Simulation summary

Within r2SCAN meta-GGA, the P_Cu substitutional defect at the (101) symmetric [010]-tilt grain boundary in θ-CuAl<sub>2</sub> (one solute atom per 0.92 nm²) (remark: not checked against measurements; a lower structure of the clean boundary exists; the solute relaxes over 1 Å off that site) is found to have a minimum segregation energy over all sites, relative to a substitutional site in bulk CuAl<sub>2</sub> (negative if bound) of -0.01 eV.